{"formula": "Sn₅Te₆", "sg": "No. 166", "case": "neutral Va_Te", "xc": "r2SCAN+rVV10", "ΔM_tot per vacancy [μB]": 0.00}